Compound	Space group	Case	Theory	Remark	Result	expt.
aqueous [Zn(CN)(H2O)5]⁺	-	octahedral, singlet, ligand bound by 1 C; ligand, in any protonation state: cyanide	ωB97M-V/SMD//B3LYP-D4 with 12 explicit outer waters	-	net intrinsic atomic orbital charge of the outer-sphere water molecules 0.34 e	-
P42/nmc tetragonal Hf0.5Zr0.5O2:N (3.12% of anion sites) with charge-compensating V_O (1.56% of O sites)	-	stress-free, one quasi-random Hf16Zr16O61N2 cell	HSE06 on r2SCAN+rVV10 geometries	the same calculation in r2SCAN+rVV10 missed its lab check	E − E_Pca2_1 33.1 meV per formula unit	-
(001)-oriented SrRuO3/P4mm-PbTiO3/SrRuO3 heterostructure with SrO-terminated electrodes under short-circuit boundary conditions	-	17 cation planes thick, ending in TiO2, cubic perovskite SrRuO3 strained to fit the film, abrupt single-domain model, with Sn in place of all the outermost cations at its top interface, polarized away from the top interface	PBEsol on r2SCAN+rVV10 geometries	not checked against measurements; sensitive to spin; carriers spilled into the film in r2SCAN+rVV10, so barriers and fields reflect a pinned band edge, not the interface; sensitive to spin in the reference capacitor; carriers spilled into the film in r2SCAN+rVV10, so barriers and fields reflect a pinned band edge, not the interface in the reference capacitor	change in conduction band offset at the top electrode relative to the stoichiometric interface -0.15 eV	-
gaseous MoHCl⁻	-	sextet, anion of: chlorohydridomolybdenum	ωB97X-D3(BJ)	-	Mo-H internuclear distance 1.841 angstrom; Mo-Cl internuclear distance 2.477 angstrom; Cl–Mo–H interatomic angle 180 deg	-
a-SiO2 with a free-OH surface coverage of 1.4 groups/nm²	-	etch step (*O)3Si(OH) + HF(g) + H2O(g) → (*O)2SiF(OH) + *OH + H2O(g) (HF breaking the Si-O back bond, with H2O as the proton's relay), at the Si that starts bonded to O at 1.62, O at 1.63, O at 1.65 and O at 1.66 Å, whose 1.66 Å bond breaks, 1.45 nm² cell	r2SCAN+rVV10	one patch of a glass that a learned potential made; one site of one small amorphous model; other bonds change too; the surface is metastable, as it has a lower form	highest occupied energy level of the slab relative to vacuum after the reaction step and removal of any gaseous product -7.47 eV; lowest unoccupied eigenvalue of the reacted slab, referenced to the vacuum level, with no gas-phase products present -1.73 eV; post-reaction outward dipole of the simulation cell minus that of the pre-reaction surface (any gas-phase product excluded) 0.10 e Å	-
cubic AlSb	F-43m	B_Sb defect	DD-RSH-CAM	a further charge may be stable	highest stable charge q 0.00 e; lowest stable defect charge state -2 e	-
interstitial F in amorphous In-Zn oxide (In:Zn = 1:1)	-	at a site where it rests at charge -1 as a fluoride ion, with F bonded to Zn at 2.15 Å, In at 2.17 Å, Zn at 2.29 Å, Zn at 2.42 Å, Fermi level at the conduction band minimum, against ½F2	HSE06	a learned potential made the glass; not checked against measurements; one site in one model	formation energy at charge -1 -2.69 eV	-
Nb3Be2	P4/mbm	r2SCAN structure	HSE06 + Boltzmann transport with a constant relaxation time	the same calculation in r2SCAN missed its lab check on Hall coefficients for a constant mean free path	ordinary R_H at 295 K (H ∥ a, low-field limit, negative if electron-like) 1.07 ×10⁻¹⁰ m³/C; ordinary Hall coefficient R_0 in the low-field limit (T = 295 K, H ∥ c, negative for electrons) 2.10 ×10⁻¹⁰ m³/C; ordinary ⟨R_H⟩ (295 K, B → 0, orientation average) 1.41 ×10⁻¹⁰ m³/C	-
bare Mo(110)	-	tricarbonyl(cycloheptatriene)molybdenum adsorbed on a full inhibitor layer of butanethiol (bound by BuSH → C4H9S* + ½ H2; 5.9 per nm²), less one molecule per cell,, 1.54 nm² cell	transition-state theory on r2SCAN+rVV10	not checked against measurements; with estimated vibrations	activation energy for molecular desorption from the Arrhenius equation at 250 °C 0.52 eV; log10 A (s⁻¹), molecular desorption, 250 °C 17.9; log10 of the rate constant for non-dissociative desorption in s⁻¹ at 150 °C 11.7; log10 of the rate constant for non-dissociative desorption in s⁻¹ at 250 °C 12.9	-
amorphous SiO2 between TiN(001) electrodes with 1.7 more O per nm²	-	Ti atom (bonded to 5 N at 2.06 to 2.17 Å and 1 H at 2.09 Å; bonded to the added H; in the electrode's outer plane) at interstitial H (2.0 Å into the amorphous SiO2 from the electrode's outer plane) in a stack	LAK ΔSCF on r2SCAN geometries	atoms' shifts narrowly missed their lab check; one small model of the interface	ΔBE (Ti 2p, same atom, with defect minus without) 0.20 eV	-
gaseous Zr(NHMe)4⁻	-	doublet, anion of: tetrakis(methylamido)zirconium	ωB97X-D3(BJ)	more diffuse functions might bind the anion more; the ion is at best metastable	zero-point energy E_ZP 5.736 eV	-
orthorhombic RhSi	Pnma	diffusion of interstitial B, in the fastest direction, along [100], under 1 bar each of B2H6 and H2, as if the solution stayed dilute and no compound formed	r2SCAN+rVV10 + harmonic transition-state theory on rescaled r2SCAN geometries and vibrations	not checked against measurements; beyond the dilute limit, so only a formal value	base-10 logarithm of the permeability in atoms per meter per second at 800 °C 17.6	-
hexagonal Pd2Si(10-11) slab	P-62m	outer planes as cut: Pd/Si/PdSi/Si at depths of 0.0/0.2/0.7/1.2 Å	rev-vdW-DF2	not checked against measurements	work function Φ 4.83 eV	Pd2Si (P-62m): work function = 5.1 eV (approximate mid-value of reported values)
amorphous Al2O3 slab terminated by 7.2 F per nm²	-	reaction SiMe3(NMe2) → SiMe3* + NMe2* (SiMe3(NMe2) = (dimethylamino)trimethylsilane), 1.11 nm² cell	rev-vdW-DF2//r2SCAN+rVV10	r2SCAN+rVV10 missed its lab check on barriers; one patch of a glass that a learned potential made; the slab has a lower form	activation barrier from the adsorbed state 2.10 eV; transition-state energy referenced to the reactants at infinite separation 0.34 eV	-
bare Si(100) p(2×2) surface with tilted dimers	-	surface Si atom (bonded to 3 Si, and to F of the adsorbate; 0.3 Å below the adsorbate-free surface's top heavy atom; one of 2 alike) beside reacted octafluorocyclobutane (split into C4F6 (with no bond to the surface) and 2 × F (on Si)), coverage 0.85 per nm²	r2SCAN ΔSCF on r2SCAN+rVV10 geometries	its lab check passed, but had no case like this; other products may be lower	Si 2p3/2 core-level binding energy (CLBE, from the surface's pre-adsorption vacuum level, aligned to one measured peak) 105.25 eV; Si 2p3/2 chemical shift referenced to the substrate's own Si 2p3/2 line 1.01 eV; ΔBE_initial(Si 2p3/2) vs. substrate peak 0.57 eV; Si 2p3/2 XPS shift due to final-state effects, measured from the substrate's own peak 0.44 eV	-
a 6-atom Cu cluster on monolayer MoS2	-	lowest form found, unreacted with the surface	PBEsol	the same calculation in r2SCAN+rVV10 missed its lab check	−E_form per atom of the adsorbed cluster, relative to isolated adatoms (positive = stable) 0.91 eV; energy required to detach a single atom from the cluster onto the bare surface as an isolated adatom 1.86 eV; energy per atom above the bulk-metal reference 1.37 eV; E_b/n relative to isolated gas-phase atoms (positive = bound) 2.71 eV; binding energy relative to separate adsorbed clusters of 4 and 2 atoms (positive if bound) 2.44 eV; binding energy relative to separate adsorbed clusters of 3 and 3 atoms (positive if bound) 2.66 eV	-
Ruddlesden-Popper Sr4Ti3O10	-	(001) film clamped to the lattice of SrRuO3, space group I4/mmm, the ideal Ruddlesden-Popper cell's axes a ≤ b	PBEsol on r2SCAN+rVV10 geometries	not checked against measurements	average BEC of Sr along a 2.47 e; bb component of the Born effective charge tensor averaged over Sr sites 2.47 e; mean Born effective charge Z*_cc of Sr 2.67 e; average BEC of Ti along a 7.10 e; bb component of the Born effective charge tensor averaged over Ti sites 7.10 e; mean Born effective charge Z*_cc of Ti 6.25 e	-
the reaction C2H2* → 2 CH* on Ru(10-15)	-	-	rev-vdW-DF2	not checked against measurements	reaction energy with each species adsorbed separately -0.38 eV	-
wz-ZnO with a cation-site Be concentration of 33.3%	-	stress-free, one quasi-random Zn32Be16O48 cell	HSE06	not checked against measurements	static relative permittivity ε_r normal to c at constant strain 8.40; ε_zz (static, z ∥ c) at constant strain 10.14	-
a-InGaZnO (In:Ga:Zn = 1:2:1)	-	O atom (bonded to 2 Ga and 1 Zn; 2.40 Å from the defect) at an O vacancy holding one H (charge -1; as H on metal; the missing O was bonded to 1 In and 2 Ga; nearest metals In at 1.6 Å, Ga at 1.7 Å, Ga at 2.0 Å, Zn at 3.4 Å and In at 3.8 Å)	r²SCAN	such values missed their lab check; a learned potential made the glass; metals trap two of the electrons, and in HSE06 such forms are almost never as stable as charge +1	¹⁷O quadrupolar coupling constant C_Q 4.69 MHz; EFG tensor asymmetry 0.20	-
cubic BAs	F-43m	F_i defect, charge -1	r²SCAN	-	d(F–As) for the 4 closest As atoms 2.13 angstrom; longitudinal force constant Φ_L(F–As) for the 4 As atoms nearest to F 2.9 eV/Å²; d(F–B) for the 6 closest B atoms 2.45 angstrom; longitudinal force constant Φ_L(F–B) for the 6 B atoms nearest to F 2.5 eV/Å²	-
elementary step Al(CH3CH(CH2)CH3)(ads) → Al(ads) + CH3CH(CH2)CH3(ads) on the mixed Al/Sc-terminated Al3Sc(111) surface	-	-	RPBE//rev-vdW-DF2	this method puts whole depositions too far uphill	reaction energy with each species adsorbed separately 0.59 eV	-
the reaction cyclo[CH(SiI2)CHCHCHCH]* → (Cp)* + SiI2* on Ni-terminated δ-Ni2Si(100) (axes b < a < c)	-	-	harmonic transition-state theory on RPBE//rev-vdW-DF2	a bond is so stretched that an adsorbate may be little more than its pieces	300 °C reverse rate constant per site at unit coverages, log10(k/s⁻¹) 2.1	-
gas-phase dissociative electron attachment e⁻ + Si(NH2)(NMe2)3 → Si(NMe2)3 + NH2⁻	-	-	B2GP-PLYP-D3(BJ)//ωB97X-D3(BJ)	not checked against measurements	0 K thermochemical threshold energy 4.04 eV	-
cubic Ag	Fm-3m	(111) cleavage, cut between atomic planes 2.37 Å apart	r2SCAN+rVV10 on r2SCAN geometries	not checked against measurements	relaxed work of separation W_sep in the 1×1 surface cell (both surfaces combined) 2.36 J m-2; ideal work of separation W_sep to create two unrelaxed surfaces 2.37 J m-2; critical stress σ_c for rigid cleavage, estimated at the r²SCAN peak-stress opening 13.8 GPa	-
aqueous [Sn(OH)2(H2O)]	-	distorted trigonal pyramidal, singlet	ωB97M-V/SMD//B3LYP-D4 with no outer waters	-	HOMO eigenvalue -8.997 eV; LUMO energy (may be a diffuse state) 0.815 eV; implicit solvation energy -107.4 kJ/mol; dipole moment μ 7.60 D	-
an isolated pair of neutral Ni and Sr atoms	-	lowest electronic state found, head-on collision, by centre-of-mass energy	scalar-relativistic MP2	not checked against measurements	r_min at 100 eV 1.007 angstrom; r_min at 300 eV 0.800 angstrom; r_min at 1000 eV 0.593 angstrom; r_min at 3000 eV 0.4123 angstrom	-
the gas-phase dissociative ionization e⁻ + PdF3 → PdF2⁺ + F + 2 e⁻	-	-	r2SCAN-D4//ωB97X-D3(BJ)	not checked against measurements; a ground state's spin is unsure	0 K thermochemical threshold energy 13.44 eV	-
the reaction cyclo[CCCCHCHCH]* → CCHCHCHCC* on Ir(211)	-	-	r2SCAN+rVV10//rev-vdW-DF2	the same calculation in rev-vdW-DF2 missed its lab check	E_TS − E_IS, with the adsorbed reactant as initial state 0.92 eV	-
Ge (Fd-3m) doped with 1.56 at.% substitutional Tl (6.8×10²⁰ cm⁻³)	-	periodic array of neutral dopants, at the undoped r2SCAN lattice, site symmetry -43m	r²SCAN	not checked against measurements	⟨d_NN⟩ around Tl 2.582 angstrom; off-centre displacement of thallium 0.00 angstrom; mean undoped-host bond length at the substitution site 2.458 angstrom	-
tetragonal CuAl2(001) slab	I4/mcm	outer planes as cut: Cu2/Al4/Cu2/Al4 at depths of 0.0/1.2/2.4/3.7 Å, axes: 6.0 × 6.0 × 4.9 Å	RPBE//rev-vdW-DF2	not checked against measurements	surface energy per unit area (at mid-range chemical potentials) 1.53 J m-2	-
interstitial H in amorphous InGaZnO4 of low density (5.24 g/cm³)	-	168-atom sample no. 4	HISS	a learned potential made the glass; not checked against measurements	(+1/-1) transition level below the conduction band minimum (most stable site for each charge state, hydride only for charge -1) -0.37 eV; E_C − ε(+1/-1) with each charge state at its lowest-energy site -0.03 eV	-